First-principles data

| compound | system | functional | remark | result |
|---|---|---|---|---|
| reaction RhO(Cp)* → RhO* + (Cp)* on Rh(211) | - | r²SCAN+rVV10//rev-vdW-DF2 | the same calculation in rev-vdW-DF2 missed its lab check; a bond is so stretched that an adsorbate may be little more than its pieces; the saddle has no imaginary mode on a rigid slab; the slab's lower magnetic state isn't used | barrier height from the adsorbed reactant to the transition state 0.32 eV |
| the reaction CCCHCC* → CHCC* + C2* on Al/Ni-terminated NiAl(110) | - | r²SCAN+rVV10//rev-vdW-DF2 | the same calculation in rev-vdW-DF2 missed its lab check | barrier height from the adsorbed reactant to the transition state 1.71 eV |
| reaction TiCpCl3* → TiCpCl2* + Cl* on Si-terminated TiSi(210) (axes b < c < a) | - | RPBE//rev-vdW-DF2 | - | barrier height from the adsorbed reactant to the transition state 0.03 eV; ETS relative to the gas-phase reactant -0.25 eV |
| dissociation of adsorbed BF into B* and F* on Mo(110) at a B precoverage of 23.2 nm⁻² | slab area 1.12 × 10⁻¹⁴ cm² per cell | RPBE//rev-vdW-DF2 | the barrier may be too high, as the path starts above the reactants' lowest state | barrier height from the adsorbed reactant to the transition state 1.49 eV; Ea of the reverse step, with the products adsorbed apart as the reference 1.48 eV; difference in gas-referenced transition-state energy between the covered and clean surfaces (covered − clean) -0.44 eV |
| the reaction CCHC(C)O* → CCHCO* + C* on Ru(10-15) | - | r²SCAN+rVV10//rev-vdW-DF2 | the same calculation in rev-vdW-DF2 missed its lab check | barrier height from the adsorbed reactant to the transition state 1.30 eV |
| dissociation of adsorbed SiI₃N(CH₃)₂ into adsorbed SiI₂N(CH₃)₂ and adsorbed I on the Si-terminated (021) surface of C49-TiSi₂ (indexed with a < c < b) | - | r²SCAN+rVV10//rev-vdW-DF2 | the same calculation in rev-vdW-DF2 missed its lab check | barrier height from the adsorbed reactant to the transition state 0.30 eV; ETS relative to the gas-phase reactant -0.48 eV |
| dissociation of adsorbed CCCC into 2 adsorbed C2 on Ir(111) | - | optB88-vdW//rev-vdW-DF2 | the same calculation in rev-vdW-DF2 missed its lab check | barrier height from the adsorbed reactant to the transition state 1.44 eV |
| MoO₂I(ads) → MoO₂(ads) + I(ads) on Si-terminated tetragonal MoSi₂(112) | - | RPBE//rev-vdW-DF2 | the surface itself rearranges | barrier height from the adsorbed reactant to the transition state 0.03 eV |
| CHNH₂* dissociation into NH₂* and CH* on the Co/Si-terminated CoSi₂(110) surface | - | r²SCAN+rVV10//rev-vdW-DF2 | the same calculation in rev-vdW-DF2 missed its lab check | barrier height from the adsorbed reactant to the transition state 1.30 eV |
| the reaction SiCl3CH3* → CH3* + SiCl3* on Si-terminated PtSi(011) (axes b < a < c) | - | rev-vdW-DF2 | this method missed its lab check | barrier height from the adsorbed reactant to the transition state 1.63 eV; ETS relative to the gas-phase reactant 1.22 eV |
| reaction NbCp2* → Nb(cyclo[CCHCHCHCH])(Cp)* + H* on Si-terminated NbSi2(10-12) | - | RPBE//rev-vdW-DF2 | - | barrier height from the adsorbed reactant to the transition state 0.14 eV |